Computed values

| Crystal | Space group | System | Method | Remark | Result |
|---|---|---|---|---|---|
| theta-Al2O3 | - | chlorine on the oxygen site (Cl_O) (site 2 of 3), site fraction 1/18 | PBE+D3(BJ) | doubtful: it includes the strain energy of another functional's geometry | substitution energy 7.3 eV |
| In2TeSe | C2/m | sheet, 2 layers | r2SCAN+D3(BJ) | - | average nearest-neighbour interatomic distance 2.740 Å; separation of the outermost nuclei along the surface normal 8.937 Å; mean interlayer distance 5.231 Å |
| monoclinic SnGeSb4Te8 | C2/m, No. 12 | - | rev-vdW-DF2 | - | volume 32 A^3/atom |
| orthorhombic WMo2Si6 | C222, No. 21 | (001) facet, 6.6 Å thick layer | revPBE | - | work function φ 4.4 eV |
| tetragonal PbSn4SeTe4 | I4mm, No. 107 | - | PET-MAD-S 1.6 (machine-learned potential) | - | volume 32 A^3/atom |
| TiNiSi2 | Pmn21 | (100) surface, 7.6 Å film | WC | doubtful: it includes the strain energy of another functional's geometry | surface energy γ 1.6 J/m² |
| Ni2CuAg3 | Amm2 | - | EAM (force field) | - | polycrystalline shear wave velocity 1.909 km s⁻¹; Debye temperature from elastic constants 261.5 K |
| CsI | - | (110) film, about 11 Å thick, with Rb for the outermost Cs | DFT-LDA | - | theoretical Eg 3.1 eV |